* GaCuCs2Cl6 (311) surface in Fm-3m: r²SCAN (remark: perhaps lowered by a distortion) γ_surf 0.13 J/m²